Calculated properties

[PET-OMat-S (machine-learned potential)] TiNbV4 [F-43m]: single-crystal elastic constant C11 = 162.4 GPa, single-crystal elastic constant C12 = 143.4 GPa, single-crystal elastic constant C44 = 0.02 GPa